{"formula": "Si0.5Ge0.5(100)-2×1 capped with one Cl per dimer atom", "case": "etch step (*Ge)(*GeCl)(*Si)SiCl + HCl(g) → (*Ge)(*GeCl)SiCl2 + *SiH (HCl breaking the Si-Si back bond), 1.22 nm² surface cell", "xc": "r²SCAN+rVV10", "remark": "this method missed its lab check on barriers; one random arrangement of the alloy", "activation energy from the adsorbed state [eV]": 1.63, "transition-state energy vs. reactants at infinite separation [eV]": 1.46, "energy barrier for the back reaction [eV]": 1.56, "largest cumulative energy rise between any state and a later one on the reaction pathway [eV]": 1.63}
{"formula": "methylated amorphous SiO2 (a model of SiOCH), with 2.8 Si-CH3 and 1.4 OH per nm²", "case": "reaction imidazole → N2C3H3* + H* (by N-H scission, opening one of the surface's Si-O bonds), 1.45 nm² cell", "xc": "HSE06-D3(BJ)//r²SCAN+rVV10", "remark": "r2SCAN+rVV10 missed its lab check on barriers; a lower path may exist; one patch of a glass that a learned potential made; the slab may have a lower form", "activation barrier from the adsorbed state [eV]": 2.67, "ETS − E(separated reactants) [eV]": 1.54}